Crystal, Space group, Case, Theory, Result
W7Mo24Pt, Fm-3m, -, DFT (PBEsol), formation energy 0.01 eV/atom
NbPd6Cd, "P4/mmm, no. 123", (113) surface, r2SCAN meta-GGA, work function 4.64 eV